We ran r2SCAN+rVV10 on the etch step *GaBr + Br2(g) → *GaBr-Br + Br (on 1 As), where Br is shared with Ga (Br2 splitting its Br-Br bond; once the site has reacted with 1 Br2) on bare (110) surface of GaAs (periodic slab with a lateral area of 1.35 nm²) (remark: the molecule first splits at other atoms; the saddle covers only a later part of the step; charges from the smooth valence density) and found that its total Bader charge of the atoms that came from the gas (at the transition state) is -0.89 e.

When the reaction AlCl3(g) → AlCl2* + Cl* (dissociative adsorption; AlCl2 goes to the N atom and Cl to the Al atom) at two top atoms that face each other across a trough (bare Al and bare N) on bare AlN(10-10) (periodic cell with a 1.23 nm² cross section) is calculated with r2SCAN+rVV10 (remark: charges from the smooth valence density), the total Bader charge of the atoms that came from the gas (at the transition state) is -0.12 e and the total Bader charge of the atoms that came from the gas (with the products adsorbed) is -0.12 e.